| Compound | Space group | System | Theory | Result |
|---|---|---|---|---|
| Mn2IrAl | F-43m | (110) slab, 4.1 Å film | HSE06 | net spin moment 2.31 μ_B/atom |
| vanadium oxyphosphate (VPO5) | P4/nmm | - | r²SCAN+D3(BJ) | calculated electronic band gap 1.75 eV |